Simulation summary

MACE-MPA-0 (machine-learned potential) gives Sn4SiGe3 [P3m1] a volume of 28 Å³/atom.